ordered ZnSe0.75S0.25 (R3m), single S ↔ Se site swap, charge: 0; r²SCAN; E_f (close antisite pair) -0.08 eV
C4MoTi3 (R-3m), (0001) slab, half a layer of Mo termination above C; r²SCAN; shift of the outer Mo atoms toward the vacuum, relative to the slab midplane -0.29 Å
BaO14P4Rh2 (P-1), (001) slab, O termination above O, from the bulk band edges; HSE06; electron affinity (EA) 5.54 eV
ThCr2Si2-type SrCo2P2 (I4/mmm), (101) surface, ending in P over Co; r²SCAN; mean in-plane tensile surface stress 0.7 N/m
GeSb4Te4 (P-3m1), (10-10) surface, ending in half a plane of GeTe2 over Sb2Te; r2SCAN+rVV10; workfunction 4.55 eV
Bi3O7Ta (P-1), V_O, lattice site 2i, frac. coords [0.47, 0.38, 0.69]; r2SCAN with HSE06 band edges; transition level ε(0/2+) measured from the VBM 2.27 eV; transition level ε(0/2+) measured down from the CBM 1.46 eV; acceptor ionization energy (-/0) 2.80 eV; transition level ε(-/0) measured down from the CBM 0.92 eV; transition level ε(2-/-) measured from the VBM 2.80 eV; transition level ε(2-/-) measured down from the CBM 0.92 eV
zinc-blende indium monophosphide, S_P–Cd_In center; HSE06; spin magnetic moment in the 0 charge state 0 μ_B
ScSe5 (Cmcm), (010) slab, 2 Se termination above ScSe; r2SCAN+rVV10; workfunction 5.75 eV
Cl2LuS2Sc (Pmm2); r2SCAN+rVV10; d_interlayer (bulk) 7.41 Å; d_min (interlayer, atom to atom) 3.69 Å
beta-gallium sesquioxide, Ga_i–S_O center; r²SCAN (remark: S_O–Ga_i(+7) may not be converged; S_O(+4) may not be converged; the host may rearrange around S_O(+4)); binding energy ((S_O-Ga_i)[7+] formed from S_O[4+] + Ga_i[3+], energy released on pairing) -2.47 eV
lautite (CuAsS) (Pnma), dilute Mn solute; r²SCAN (remark: it replaces Cu; with a chemical potential of -0.17 eV for the replaced atom); solution energy E_sol (elemental solute reference) -0.29 eV
Ba4TeSe2S (Imma), (013) surface, ending in half a plane of Ba over Se3S, from the bulk band edges; r2SCAN+rVV10; ionization energy 3.79 eV